| Compound | Space group | Method | Largest on-site spin moment [Bohr magnetons] |
|---|---|---|---|
| GdNi9Zn2 | R-3m | PBE+U | 6.920 |
| Cr4HfPb5O15 | No. 35 | DFT-r2SCAN | 2.800 |